Computed values

Calculations on the band of the Ta-O stretch of OH bonded to Ta (mixed with the bend of OH bonded to Ta; the higher in wavenumber of 2 such; one mode per cell) at the reacting site before the step Ta-O-H* + HfCl4 → Ta-O-HfCl3* + HCl (earlier: TaCl5 binds at O-H and loses Cl as HCl, then H2O replaces the grafted group's Cl with OH, releasing HCl (four times)) on α-cristobalite SiO<sub>2</sub>(101) slab bearing 4.9 single silanols (≡Si-OH) per square nanometer of surface (1.6 nm² cell) with r2SCAN+rVV10 (remark: such values missed their lab check in r2SCAN+rVV10) yield a harmonic wavenumber of 735 cm-1.